ωB97M-V//r2SCAN+rVV10 predicts that the reaction AlBr3* → Al vacancy + AlBr3(g) at a top Al atom (originally bonded to 3 F and 3 O) on fluorinated alpha-Al2O3(0001), 10.2 F/nm² (reconstructed surface, 1.37 nm² cell) (remark: not checked against measurements; a state may be metastable; the starting site has a lower form; the surface has many rebuilt forms, and lower ones may exist) has an E_des of the etch product of 4.29 eV.

RPBE//r2SCAN+rVV10 predicts that the reaction Hf(hfac)* + 3 F* → Hf vacancy + HfF3(hfac)(g) at a top Hf atom (originally bonded to already come out onto the surface, 6.3 Å from its site, and has 6 F) on fluorinated m-HfO2(-111), F areal density 18.3 × 10¹⁴ cm⁻² (reconstructed surface, 1.31 nm² cell) (remark: not checked against measurements; the surface has many rebuilt forms, and lower ones may exist; the surface is metastable, as it has a lower form) has an E_des of the etch product of -0.16 eV.

RPBE//r2SCAN+rVV10 gives the reaction Hf(NH3)2* + 4 F* → HfF4(NH3)2(g) at the added Hf atom (originally bonded to 6 F) on HfF4(100) with one added HfF4 unit (1.52 nm² cell) (remark: not checked against measurements) an E_des of the etch product of 0.26 eV.